Computed values

At the r2SCAN level, RbHTeOF<sub>4</sub> in C2/c shows a formation energy per atom of -2.19 eV/atom.

At the r2SCAN+rVV10 level, C3H6NO5PZn in P21/c shows a VB1–VB2 splitting of 0.00 eV.

According to r2SCAN+rVV10, C<sub>7</sub>H<sub>15</sub>B<sub>10</sub>N in P-1 has an average QTAIM atomic volume of C of 10.1 Å3, an average QTAIM atomic volume of H of 9.5 Å3, an average QTAIM atomic volume of B of 6.0 Å3 and an average QTAIM atomic volume of N of 15.3 Å3.

According to r2SCAN, Au<sub>5</sub>Ba<sub>6</sub>Sb in Immm has a ħω_p of 2.77 eV, a r.m.s. Fermi speed of 3.65 ×10⁵ m/s, a ρ·λ of 25.7 ×10⁻¹⁶ Ω m², a ħω_p,min of 2.47 eV, a highest plasma frequency ω<sub>p</sub> in any direction of 2.94 eV and a ρ<sub>0λ</sub> along the best axis of 21.8 ×10⁻¹⁶ Ω m².

At the r2SCAN+U+rVV10 level, MnTmCsBr<sub>6</sub> in P312 shows a distance between the nearest manganese and bromine atoms of 2.70 Å, a distance between the nearest thulium and bromine atoms of 2.75 Å and a distance between the nearest cesium and bromine atoms of 3.56 Å.

At the r2SCAN level, Al<sub>6</sub>CrTi in P4/mmm shows a V<sub>zz</sub> at the Ti nucleus of -0.69 ×10²¹ V/m², a titanium electric field gradient (EFG) asymmetry parameter of 0.00, a modulus of the titanium nuclear quadrupole coupling e²Qq/h of 4.15 MHz, a highest zero-field quadrupole resonance frequency of the Ti nuclei of 0.889 MHz, a V<sub>zz</sub> at the Cr nucleus of 0.49 ×10²¹ V/m² and a chromium electric field gradient (EFG) asymmetry parameter of 0.00.

According to r2SCAN + spin-orbit coupling, NaK<sub>2</sub>SbF<sub>6</sub> in P2<sub>1</sub>/c has a r2SCAN gap with SOC of 4.44 eV.

In the lab, GaTa2C (P63/mmc) shows a density of 13.05 g/cm³ (theoretical density from lattice parameters). According to r2SCAN, MAX-phase GaTa<sub>2</sub>C has a shear modulus of 122 GPa, a Young's modulus E of 307 GPa, a Poisson's ratio of 0.26, a crystal density of 13 g/cm3, an incompressibility K of 211 GPa and a universal anisotropy index A^U of 0.28.

At the r2SCAN level, ZnMgYLa in P4mm shows a shear modulus of 22.8 GPa, a Young's modulus E of 58.4 GPa, a Poisson's ratio of 0.28, a crystal density of 4.88 g/cm3, an incompressibility K of 44.3 GPa and a universal anisotropy index A^U of 1.7.

According to r2SCAN, ZrAu<sub>2</sub>Ge in P4/mmm has a V<sub>zz</sub> at the Zr nucleus of 4.87 ×10²¹ V/m², a zirconium electric field gradient (EFG) asymmetry parameter of 0.00, a modulus of the zirconium nuclear quadrupole coupling e²Qq/h of 20.7 MHz, a highest zero-field quadrupole resonance frequency of the Zr nuclei of 6.21 MHz, a V<sub>zz</sub> at the Ge nucleus of 23.9 ×10²¹ V/m² and a germanium electric field gradient (EFG) asymmetry parameter of 0.00.

According to r2SCAN+U, NaLiNi(PO4)F in P21/c has a distance between the nearest phosphorus and oxygen atoms of 1.53 Å, a distance between the nearest lithium and fluorine atoms of 1.90 Å, a distance between the nearest nickel and oxygen atoms of 2.03 Å and a distance between the nearest sodium and oxygen atoms of 2.37 Å.

At the r2SCAN+rVV10 level, GeSeBr<sub>2</sub> in Pnna shows a VB1–VB2 splitting of 0.00 eV.